Computed values

| Crystal | Space group | Case | Method | Workfunction [eV] |
|---|---|---|---|---|
| (211) Mg3Pt3Ge4 surface | Im-3m | - | r2SCAN | 3.99 |
| (210) AgGa3 surface | Pm-3m | - | r²SCAN+rVV10 | 4.30 |
| PbPt6O8 | Pm-3 | (211) surface | r2SCAN | 5.17 |
| (001) Ti3O4F surface | Cmcm | - | PBEsol | 3.02 |
| (10-14) BiSn3Te2 surface | P-3m1 | - | r²SCAN+rVV10 | 4.31 |
| (21-30) ErHgSn surface | P63mc | - | r2SCAN | 4.11 |
| RuIr2O6 | P42/mnm | (110) surface | r2SCAN | 5.82 |
| (30-31) D019 Ti3In surface | - | - | PBEsol | 4.21 |
| (01-14) Ti3Ta3C4N2 surface | P-3m1 | - | r2SCAN | 3.35 |
| (211) TaNb2B2 surface | P4/mbm | - | r2SCAN | 3.95 |
| (10-17) La2GeTe surface | R-3m | - | r²SCAN+rVV10 | 3.93 |
| (101) Li2InAl surface | Pmma | - | r2SCAN | 3.15 |
| (221) L12 Fe3Ge surface | - | - | r2SCAN | 4.30 |
| (10-10) Au3Hg surface | P63/mmc | - | r2SCAN | 4.82 |
| (11-20) Ti3Se4 surface | P63/m | - | r²SCAN+D4 | 4.62 |
| (010) LaNiH4 surface | Cmcm | NSP calculation | r2SCAN | 2.97 |
| YTcRu | Cmcm | (001) surface | r2SCAN | 2.65 |
| (01-11) α-Ta2C surface | P-3m1 | - | r2SCAN | 4.46 |
| (010) TaW2B surface | Cmcm | - | r2SCAN | 5.08 |
| NiAlSi | Cmce | (111) surface, no spin | r2SCAN | 4.45 |
| (201) ZrNb9 surface | P4/m | - | r2SCAN | 3.90 |
| (110) PtSnO4 surface | P-421m | - | r2SCAN | 6.91 |
| (01-15) Po2Te3 surface | R-3m | - | r²SCAN+rVV10 | 4.65 |
| (110) LaRuSn3 surface | Pm-3n | - | r2SCAN | 3.67 |